harmonic transition-state theory on rev-vdW-DF2 run on C6* (chain) → CCCC* + C2* on Rh(211), chain-C6: a chain of bare carbon atoms (remark: this method missed its lab check on barriers) finished: log10 k_fwd (s⁻¹) at 200 °C = 3.8, log10 k_fwd (s⁻¹) at 300 °C = 5.5, log10 k_fwd (s⁻¹) at 400 °C = 6.7, log10 of the site-normalized backward rate constant in s⁻¹ at unit coverages, 300 °C = -1.4